At the SG4 level, the (100) surface of Zr2Si [I4/mmm] (3.9 Å film) shows an E_vac − EF of 3.49 eV.